Calculations on NiP [Pbca] with r2SCAN+rVV10 yield a second-largest principal plasma energy ħω_p as a fraction of the largest of 0.86, a solar absorptance of a flat surface of 44 %, a luminous transmittance in daylight (10 nm film) of 23 %, a plasmonic quality factor −ε_1/ε_2 at 633 nm of 0.00, an optical reflectivity at a wavelength of 633 nm of 54 % and a difference in %R between polarizations (λ = 633 nm) of 9 points.
Calculations on Th2S3-type Ti2O3 [Pnma] with an independent-particle absorption spectrum (r2SCAN, shifted to HSE06's gap) yield a calculated energy of the absorption threshold above the fundamental gap of 0.17 eV, a birefringence at 589 nm of 0.304 and a real refractive index (589 nm) of 3.43.
With DFT-HSE06, we obtain for Cd5Se4S [I-4] a calculated min. direct gap of 1.63 eV.
Calculations on Ta2NiB2 [P4/mbm, no. 127] with DFT-r2SCAN yield a mean interband contribution to Im ε between 800 and 2500 nm of 29.8, a volume-normalized absorption cross-section of a small spherical particle in water, averaged over λ = 700–1350 nm of 5.9 μm² per μm³ and a volume-normalized absorption cross-section of a small spherical particle in water, averaged over λ = 400–700 nm of 11.4 μm² per μm³.
With DFT-r2SCAN, we obtain for Ta3Al [Pm-3n, no. 223] an atomic volume of 17.4 Å^3/atom.
With r2SCANh, we obtain for Pb5Zr3Ti2O15 [Cm] an E_form of -2.64 eV per atom.
With DFT-r2SCAN, we obtain for Bi2O2Te [I4/mmm, no. 139] a magnetic moment per atom of 0.00 μB/atom.
With DFT-r2SCAN, we obtain for a (11-23) slab of Fe3Co4Ga [R-3m, no. 166] a surface energy γ of 2.71 J m-2.
Calculations on ScZr2Bi [Cmcm] with DFT-r2SCAN yield an atomic volume of 24.4 Å^3/atom.
Calculations on BaCuScTe3 [Cmcm, no. 63] with phonons at Γ and the response to a field (r2SCAN+rVV10) yield an AMSET input static dielectric constant ε_0 of 19.3 and an effective POP energy of 21 meV.
With r2SCAN+U, quasi-harmonic to first order, we obtain for Nd2NiMnO6 [P21/c] an orientation-averaged CLTE at 300 K calculated with r²SCAN+U of 6.8 ×10⁻⁶ K⁻¹, a linear expansion coefficient α averaged over 300–1000 K using r2SCAN with a Hubbard U correction of 8.2 ×10⁻⁶ K⁻¹, a thermodynamic Grüneisen parameter at 300 K from r2SCAN with a Hubbard U correction of 1.22 and an isochoric thermal pressure coefficient γ_V at 300 K from r2SCAN with a Hubbard U correction of 3.46 MPa/K.
With Ziman's formula (on r2SCAN's electron-phonon coupling, with PBEsol's spin-orbit correction), we obtain for SrLa3Te4 [Cmmm, no. 65] a relative increase in electron-phonon resistivity with temperature at 300 K in r²SCAN (spin-orbit correction included, if any) of 0.341 % per K.
With DFT-HSE06, we obtain for MgCdSe2 [P-4m2] an E_form of -1.08 eV per atom.
With DFT-r2SCAN, we obtain for a (11-20) slab of Mn2Fe5Al [R-3m, no. 166] a vacuum work function of 4.39 eV.
With r2SCAN+rVV10, we obtain for YHfRh [P4/nmm, no. 129] an E_form of -0.61 eV per atom.
Calculations on MnFe5Al6 [P4/mmm, no. 123] with DFT-r2SCAN yield a largest local moment of 2.96 μB, a net magnetization of 0.04 T, an absolute spin polarisation at the Fermi level of 9 % and an energy of the lowest non-ferromagnetic order relative to the ferromagnetic state of -89 meV per magnetic atom.